Simulation summary

a film of YSi₂(10-10) [P6/mmm] on Ag₂ZnSnS₄(110) [I-42m] was studied in r²SCAN+rVV10 with HSE06 band edges (remark: this method failed a lab check: a barrier's change between two metals on one substrate), where its E_c − E_F at the interface equals 0.37 eV and its E_F − E_v at the interface equals 0.95 eV. ErGa₂ on AlN(000-1) was studied in r²SCAN with HSE06 band edges (remark: this method failed its lab check; 4f levels left out), where its E_c − E_F at the interface equals 2.41 eV and its E_F − E_v at the interface equals 3.19 eV. Within r²SCAN with hybrid band edges, amorphous Hf₀.₇Tm₀.₃O₁.₈₅ on an InGaAs₂ substrate (remark: a learned potential made the glass; this method failed its lab check; 4f levels left out) is found to have a ΔE_c (Hf₀.₇Tm₀.₃O₁.₈₅ relative to InGaAs₂) of 3.047 eV and a ΔE_v (InGaAs₂ relative to Hf₀.₇Tm₀.₃O₁.₈₅) of 2.526 eV. Within r²SCAN with HSE06 band edges, ZrNi on InGaAs₂(001) (remark: this method failed its lab check) is found to have an E_c − E_F at the interface of -0.16 eV and an E_F − E_v at the interface of 0.68 eV. LaSe on InGaP₂(001) was studied in r²SCAN with HSE06 band edges (remark: this method failed its lab check), where its E_c − E_F at the interface equals 1.21 eV and its E_F − E_v at the interface equals 0.52 eV. Lu on InP(110) was studied in r²SCAN with HSE06 band edges (remark: this method failed a lab check: a barrier's change between two contacts on one III–V crystal; this method failed a lab check: a barrier's change between two nitrides or other such compounds on Si or Ge), where its E_c − E_F at the interface equals 0.26 eV and its E_F − E_v at the interface equals 1.07 eV. Within r²SCAN with HSE06 band edges, ZrRu on diamond(110) (remark: this method failed its lab check) is found to have an E_c − E_F at the interface of 4.31 eV and an E_F − E_v at the interface of 0.99 eV. P-421c Pd4S(100) on Pnma Sb2S3(100) was studied in r²SCAN+rVV10 with HSE06 band edges (remark: this method failed a lab check: a barrier's change between two metals on one substrate), where its E_c − E_F at the interface equals 0.94 eV and its E_F − E_v at the interface equals 0.85 eV. Within r²SCAN with HSE06 band edges, W5Si3 on Si(111), with segregated Pt (remark: this method failed its lab check) is found to have an E_c − E_F at the interface of 0.70 eV and an E_F − E_v at the interface of 0.42 eV. amorphous HfₓZr₁₋ₓO₂ (x = 0.6) on a GaAs substrate was studied in r²SCAN with hybrid band edges (remark: a learned potential made the glass; this method failed its lab check), where its ΔE_c (Hf₀.₆Zr₀.₄O₂ relative to GaAs) equals 1.793 eV and its ΔE_v (GaAs relative to Hf₀.₆Zr₀.₄O₂) equals 2.772 eV. In(101) on a LiF(001) (rock salt structure) substrate was studied in r²SCAN+rVV10 with HSE06 band edges, where its E_c − E_F at the interface equals 5.89 eV. Y₃Si₅ on Si(001), with interfacial C was studied in r²SCAN with HSE06 band edges (remark: this method failed its lab check), where its E_c − E_F at the interface equals 0.37 eV and its E_F − E_v at the interface equals 0.75 eV. Within r²SCAN+rVV10 with HSE06 band edges, monolayer α-In₂Se₃ (octahedral In down) on a Re(0001) electrode (remark: the sheet didn't stay whole; this method failed a lab check: a barrier's change between two contacts, against spectra) is found to have an E_c − E_F at the interface of -0.089 eV and an E_F − E_v at the interface of 1.627 eV. a film of Cr(100) [Im-3m] on Si₃N₄(10-10) [P31c] was studied in r²SCAN+rVV10 with HSE06 band edges (remark: this method failed a lab check: a barrier's change between two metals on one substrate), where its E_c − E_F at the interface equals 3.50 eV and its E_F − E_v at the interface equals 2.64 eV. Within r²SCAN with HSE06 band edges, Cr on ZnS(110) (remark: this method failed a lab check: a barrier's change between two contacts on one III–V crystal; this method failed a lab check: a barrier's change between two nitrides or other such compounds on Si or Ge) is found to have an E_c − E_F at the interface of 1.30 eV and an E_F − E_v at the interface of 2.05 eV. Within r²SCAN+rVV10 with HSE06 band edges, a film of ZrSi₂(021) [Cmcm] on WSe₂(0001) [P6₃/mmc] (remark: this method failed a lab check: a barrier's change between two metals on one substrate) is found to have an E_c − E_F at the interface of 1.02 eV and an E_F − E_v at the interface of 0.40 eV. Within r²SCAN+rVV10 with HSE06 band edges, a film of HoTe(100) [Fm-3m] on TiS₂(0001) [P-3m1] (remark: this method failed a lab check: a barrier's change between two metals on one substrate; 4f levels left out) is found to have an E_c − E_F at the interface of 0.23 eV and an E_F − E_v at the interface of 0.38 eV. amorphous B0.9Al0.1O1.5 on 4H-SiC was studied in r²SCAN with hybrid band edges (remark: a learned potential made the glass; this method failed a lab check: barrier for electrons), where its ΔE_c (B₀.₉Al₀.₁O₁.₅ relative to 4H-SiC) equals 3.363 eV. amorphous Si₀.₉Ba₀.₁O₁.₉ on a 4H-SiC substrate was studied in r²SCAN with hybrid band edges (remark: a learned potential made the glass; this method failed a lab check: barrier for electrons), where its ΔE_c (Si₀.₉Ba₀.₁O₁.₉ relative to 4H-SiC) equals 2.756 eV. Within r²SCAN with HSE06 band edges, V₂H on α-Ga₂O₃(11-20) (remark: this method failed its lab check) is found to have an E_c − E_F at the interface of -0.21 eV and an E_F − E_v at the interface of 4.83 eV. a film of IrO₂(101) [P4₂/mnm] on Al₄CO₄(010) [Cmc2₁] was studied in r²SCAN+rVV10 with HSE06 band edges (remark: this method failed a lab check: a barrier's change between two metals on one substrate), where its E_c − E_F at the interface equals 2.03 eV and its E_F − E_v at the interface equals 3.18 eV. Within r²SCAN with HSE06 band edges, Pt2Ge on AlGaN2(000-1) (remark: this method failed its lab check) is found to have an E_c − E_F at the interface of 2.06 eV and an E_F − E_v at the interface of 2.13 eV. Within r²SCAN with HSE06 band edges, V2AlC on ZnTe(001) (remark: this method failed its lab check) is found to have an E_c − E_F at the interface of 1.17 eV and an E_F − E_v at the interface of 0.79 eV. HfRh₃ on ZnO(0001) was studied in r²SCAN with HSE06 band edges (remark: this method failed its lab check), where its E_c − E_F at the interface equals -0.34 eV and its E_F − E_v at the interface equals 2.83 eV.